r2SCAN+rVV10 predicts that SiMeCl3 adsorbed on Ru(0001), with a full layer of H in fcc hollows (coverage 0.99 per nm², intact) has a nearest nonbonded approach of adsorbate H to surface Ru of 3.08 angstrom, a largest change in Si-Cl bond length on adsorption of 0.005 angstrom, a largest change in Si-C bond length on adsorption of -0.003 angstrom and a largest change in C-H bond length on adsorption of 0.001 angstrom.